DFT results

PtSnS₂Se₂ (No. 12) by LDA -> formation energy -0.49 eV atom⁻¹